Within HSE06, silver dichromate (P-1, triclinic) is found to have a calculated energy gap of 2.38 eV.

Within r2SCAN+rVV10 with HSE06 band edges, orthorhombic SrBi2Ta2O9(100)/tetragonal ZnGeAs2(100) is found to have a valence band offset ΔEv (positive if lower in ZnGeAs2) of -3.40 eV and a conduction band offset ΔEc (positive if lower in ZnGeAs2) of -0.690 eV.

fluorite CaF2(111)/antifluorite Na2O(111), lattice match 2 was studied in r2SCAN+rVV10 with HSE06 band edges, where its valence band offset ΔEv (positive if lower in Na2O) equals -5.57 eV and its conduction band offset ΔEc (positive if lower in Na2O) equals 0.333 eV.

Within r2SCAN+rVV10 with HSE06 band edges, fcc Ag(111) deposited on monoclinic MgWO4(010) (remark: this method failed a lab check: a barrier's change between two metals on one substrate) is found to have an n-SBH of 0.816 eV and a p-SBH of 4.00 eV.